Calculated properties

Crystal & Symmetry & Theory & Enthalpy of mixing ΔH$_{mix}$ from the R$\bar{3}$m end members KBr$_{3}$ and KCl$_{3}$ [meV/atom] \\
\hline
KBr$_{2}$Cl & R$\bar{3}$m & GGA-PBEsol & 60.77 \\